Computed values

Q: What does B3LYP-D4/C-PCM with no outer waters give for [WO₂(C₂H₃O₂)(OH)₃]²⁻(aq) (distorted octahedral, singlet, ligand bound by 1 carboxyl O; ligand, in any protonation state: acetate)?
A: The maximum harmonic vibrational wavenumber is 3822 cm-1.

Task: estimate the B3LYP-D4/C-PCM with no outer waters result for aqueous [Ni(C5H7O2)(H2O)4]⁺ (octahedral, triplet, ligand bound by 2 carbonyl O; ligand, in any protonation state: acetylacetonate).
Answer: maximum harmonic vibrational wavenumber 3829 cm-1

Q: What does B3LYP-D4/C-PCM with no outer waters give for aqueous-phase [Cu(OH)₂(H₂O)₃] (square pyramidal, doublet)?
A: The maximum harmonic vibrational wavenumber is 3841 cm-1.

Q: What does B3LYP-D4/C-PCM with no outer waters give for aqueous-phase [ZrF₃(OH)(H₂O)₄] (triangular dodecahedron, spin multiplicity 1)?
A: The maximum harmonic vibrational wavenumber is 3834 cm-1.

Task: estimate the B3LYP-D4/C-PCM with no outer waters result for aqueous [Fe(C2O4)3]³⁻ (distorted octahedral, sextet, ligand bound by 6 carboxyl O; ligand, in any protonation state: oxalate).
Answer: maximum harmonic vibrational wavenumber 1712 cm-1

Task: estimate the B3LYP-D4/C-PCM with no outer waters result for aqueous [VO(OH)2(H2O)2] (trigonal bipyramidal, doublet).
Answer: maximum harmonic vibrational wavenumber 3812 cm-1

Q: What does B3LYP-D4/C-PCM with no outer waters give for the aqueous species Pt(C₃H₄N₂)(OH)(H₂O)₂⁺ (square planar, singlet, ligand bound by 1 ring N, protonated at ring N; ligand, in any protonation state: imidazole)?
A: The maximum harmonic vibrational wavenumber is 3786 cm-1.

Q: What does B3LYP-D4/C-PCM with no outer waters give for aqueous [Al(C2HO4)(H2O)4]²⁺ (octahedral, singlet, ligand bound by 2 carboxyl O, protonated at carboxyl O; ligand, in any protonation state: oxalate)?
A: The maximum harmonic vibrational wavenumber is 3800 cm-1.

Q: What does B3LYP-D4/C-PCM with no outer waters give for aqueous [Ru(C2H7NO)2(H2O)2]³⁺ (octahedral, doublet, ligand bound by 2 alcohol OH and 2 amine N, protonated at coordinated alcohol O ×2; ligand, in any protonation state: ethanolamine)?
A: The maximum harmonic vibrational wavenumber is 3789 cm-1.

Task: estimate the B3LYP-D4/C-PCM with no outer waters result for [Co(SO₄)₂(H₂O)₄]²⁻(aq) (octahedral, quartet, ligand bound by 2 sulfuryl O; ligand, in any protonation state: sulfate).
Answer: maximum harmonic vibrational wavenumber 3805 cm-1

Task: estimate the B3LYP-D4/C-PCM with no outer waters result for [Fe(CN)₅(H₂O)]3- in aqueous media (octahedral, singlet, ligand bound by 5 C; ligand, in any protonation state: cyanide) (remark: a species may have a lower form).
Answer: maximum harmonic vibrational wavenumber 3834 cm-1

Task: estimate the B3LYP-D4/C-PCM with no outer waters result for [Fe(C₂H₃N₃)(H₂O)₅]3+ in water (octahedral, sextet, ligand bound by 1 ring N, protonated at ring N; ligand, in any protonation state: 1,2,4-triazole).
Answer: maximum harmonic vibrational wavenumber 3797 cm-1

Task: estimate the B3LYP-D4/C-PCM with no outer waters result for [Ru(C₆H₄NO₂)(H₂O)₄]²⁺ in aqueous solution (octahedral, doublet, ligand bound by 1 carboxyl O and 1 ring N; ligand, in any protonation state: picolinate).
Answer: maximum harmonic vibrational wavenumber 3792 cm-1

Q: What does B3LYP-D4/C-PCM with no outer waters give for aqueous-phase [Cu(C₆H₆O₇)(H₂O)₃] (octahedral, doublet, ligand bound by 1 alcohol OH and 2 carboxyl O, protonated at carboxyl O and coordinated alcohol O; ligand, in any protonation state: citrate)?
A: The maximum harmonic vibrational wavenumber is 3842 cm-1.

Task: estimate the B3LYP-D4/C-PCM with no outer waters result for aqueous-phase [Y(HO₂)₂(OH)(H₂O)₃] (distorted dodecahedral, singlet, ligand bound by 2 O and 2 OH, protonated at coordinated O ×2; ligand, in any protonation state: peroxide).
Answer: maximum harmonic vibrational wavenumber 3839 cm-1

Q: What does B3LYP-D4/C-PCM with no outer waters give for aqueous-phase [Au(OH)₃(H₂O)] (square-planar coordination, spin singlet)?
A: The maximum harmonic vibrational wavenumber is 3772 cm-1.

Q: What does B3LYP-D4/C-PCM with no outer waters give for [Au(H₂O)₄]3+ in water (square-planar coordination, spin singlet)?
A: The maximum harmonic vibrational wavenumber is 3669 cm-1.

Q: What does B3LYP-D4/C-PCM with no outer waters give for aqueous [Cu(C2H3O3)(H2O)4]⁺ (octahedral, doublet, ligand bound by 1 alcohol OH and 1 carboxyl O, protonated at coordinated alcohol O; ligand, in any protonation state: glycolate)?
A: The maximum harmonic vibrational wavenumber is 3842 cm-1.

Task: estimate the B3LYP-D4/C-PCM with no outer waters result for aqueous [Ge(H3SiO4)(OH)4]⁻ (trigonal bipyramidal, singlet, ligand bound by 1 O, protonated at O ×3; ligand, in any protonation state: silicate).
Answer: maximum harmonic vibrational wavenumber 3818 cm-1

Q: What does B3LYP-D4/C-PCM with no outer waters give for [Ce(C₂H₄O₂)(OH)(H₂O)₇]3+ in water (capped square antiprismatic, singlet, ligand bound by 1 carboxyl O, protonated at carboxyl O; ligand, in any protonation state: acetate)?
A: The maximum harmonic vibrational wavenumber is 3828 cm-1.

Task: estimate the B3LYP-D4/C-PCM with no outer waters result for aqueous [Au(C5H7O2)(H2O)3]²⁺ (square planar, singlet, ligand bound by 1 C; ligand, in any protonation state: acetylacetonate) (remark: a structure keeps a stray imaginary mode).
Answer: maximum harmonic vibrational wavenumber 3769 cm-1

Q: What does B3LYP-D4/C-PCM with no outer waters give for the aqueous species Cu(H₂O)₄⁺ (four-coordinate tetrahedral, total spin 0)?
A: The maximum harmonic vibrational wavenumber is 3836 cm-1.

Task: estimate the B3LYP-D4/C-PCM with no outer waters result for [Y(H₂O)₈]3+ in water (SAPR coordination, 2S+1 = 1).
Answer: maximum harmonic vibrational wavenumber 3833 cm-1

Q: What does B3LYP-D4/C-PCM with no outer waters give for [Ru(CH₄N₂O)(H₂O)₅]3+ in water (octahedral, doublet, ligand bound by 1 carbonyl O; ligand, in any protonation state: urea)?
A: The maximum harmonic vibrational wavenumber is 3774 cm-1.

Task: estimate the B3LYP-D4/C-PCM with no outer waters result for aqueous [Mo(NH3)(OH)(H2O)4]²⁺ (octahedral, quartet).
Answer: maximum harmonic vibrational wavenumber 3808 cm-1

Task: estimate the B3LYP-D4/C-PCM with no outer waters result for aqueous S2O3²⁻ (singlet; ligand, in any protonation state: thiosulfate).
Answer: maximum harmonic vibrational wavenumber 1047 cm-1

Task: estimate the B3LYP-D4/C-PCM with no outer waters result for [VOF₃(H₂O)]⁻(aq) (distorted trigonal bipyramidal, doublet).
Answer: maximum harmonic vibrational wavenumber 3818 cm-1

Task: estimate the B3LYP-D4/C-PCM with no outer waters result for aqueous [As(HPO4)(OH)2]⁻ (trigonal pyramidal, singlet, ligand bound by 1 phosphoryl O, protonated at phosphoryl O; ligand, in any protonation state: phosphate).
Answer: maximum harmonic vibrational wavenumber 3746 cm-1

Q: What does B3LYP-D4/C-PCM with no outer waters give for aqueous-phase [Nb(SO₄)(OH)₃(H₂O)₂] (distorted octahedral, singlet, ligand bound by 1 sulfuryl O; ligand, in any protonation state: sulfate)?
A: The maximum harmonic vibrational wavenumber is 3790 cm-1.

Q: What does B3LYP-D4/C-PCM with no outer waters give for [TeOF₅(OH)]²⁻(aq) (seven-coordinate pentagonal bipyramid, singlet spin state)?
A: The maximum harmonic vibrational wavenumber is 3707 cm-1.

Q: What does B3LYP-D4/C-PCM with no outer waters give for [In(C₂F₃O₂)(H₂O)₅]²⁺ in aqueous solution (octahedral, singlet, ligand bound by 1 carboxyl O; ligand, in any protonation state: trifluoroacetate)?
A: The maximum harmonic vibrational wavenumber is 3792 cm-1.

Task: estimate the B3LYP-D4/C-PCM with no outer waters result for [Fe(C₅H₉NO₂)(OH)(H₂O)₄]²⁺ in aqueous solution (octahedral, sextet, ligand bound by 1 carboxyl O, protonated at amine N; ligand, in any protonation state: L-prolinate).
Answer: maximum harmonic vibrational wavenumber 3819 cm-1